3C-SiC (space group F-43m), Sn on C's site, charge +2, 2 unpaired electrons, no free-carrier scattering, 1e20 defects/cm³ by PBEsol (partly with r2SCAN force constants) + T-matrix and Boltzmann transport (remark: the same calculation in r2SCAN missed its lab check on dopants that give free carriers; the defect's scattering is probably a little low; leaves out scattering by the defect's spin or reorientation; rough, as its electronic state depends on the k-points) -> avg. phonon-defect relaxation rate 1/τ_def (f = 2 THz) 4.2 ns⁻¹, avg. phonon-defect relaxation rate 1/τ_def (f = 3 THz) 630 ns⁻¹, avg. phonon-defect relaxation rate 1/τ_def (f = 4 THz) 130 ns⁻¹, avg. phonon-defect relaxation rate 1/τ_def (f = 6 THz) 160 ns⁻¹, avg. phonon-defect relaxation rate 1/τ_def (f = 8 THz) 200 ns⁻¹, avg. phonon-defect relaxation rate 1/τ_def (f = 12 THz) 160 ns⁻¹
ZnInGaO4 (space group R3m), P on Ga's site, ordered model, charge +2, no free-carrier scattering, 1e20 defects/cm³ by r2SCAN + T-matrix and Boltzmann transport (remark: this method missed its lab check on dopants that give free carriers; the defect's scattering is probably a little low; the real, disordered material conducts heat much less well) -> avg. phonon-defect relaxation rate 1/τ_def (f = 0.5 THz) 0.016 ns⁻¹